Simulation summary

r2SCAN+D3(BJ) predicts that I2SeSr2 in P-3m1 has an onset of strong absorption (10 per μm) of 4.009 eV, a reflectance at 589 nm of 12.73 %, a refractive index at 589 nm of 2.110, an extinction coefficient at 589 nm of 0.000, a refractive index at 193 nm of 2.402 and an extinction coefficient at 193 nm of 1.401.

HSE03 gives InSiTe3 in P-31m (shear strain of +4.5% between the [11-20] and [1-100] directions) an onset of strong absorption (10 per μm) of 1.711 eV, a reflectance at 589 nm of 36.07 %, a refractive index at 589 nm of 3.793, an extinction coefficient at 589 nm of 0.871, a refractive index at 193 nm of 1.577 and an extinction coefficient at 193 nm of 2.631.

r²SCAN predicts that silver oxide in Imma has an onset of strong absorption (10 per μm) of 1.529 eV, a reflectance at 589 nm of 28.68 %, a refractive index at 589 nm of 3.017, an extinction coefficient at 589 nm of 0.885, a refractive index at 193 nm of 1.458 and an extinction coefficient at 193 nm of 1.210. Experiment gives Ag2O (Pn-3m) a refractive index of 2.7.

r2SCAN+D3(BJ) predicts that HfSe3 in P21/m (-2% biaxial strain in the (001) plane) has an onset of strong absorption (10 per μm) of 1.593 eV, a reflectance at 589 nm of 34.17 %, a refractive index at 589 nm of 3.470, an extinction coefficient at 589 nm of 1.051, a refractive index at 193 nm of 1.952 and an extinction coefficient at 193 nm of 2.251.